DFT results

| Crystal | Space group | Functional | Volume per atom [Å³/atom] |
|---|---|---|---|
| orthorhombic RhW$_{7}$S$_{16}$ | Amm2, #38 | rev-vdW-DF2 | 18 |